Computed values

Within PBEsol, ilmenite-type ZnSiO3 [R-3] (+3.6% uniaxial strain along [0001], other dimensions held) is found to have an electron effective mass of 0.33 m_0.